Simulation summary

ZrVS3Se (space group Pm), +1.5% strain along [010], no Poisson relaxation by rVV10 => average DOS within approximately ±0.2 eV of the Fermi level 0.531 states/eV per atom, spin polarisation near the Fermi level 90.48 %, maximum atom-resolved spin moment 1.083 μB, elastic strain energy 1.591 meV atom⁻¹, applied uniaxial stress (σ > 0 for tension) 1.461 GPa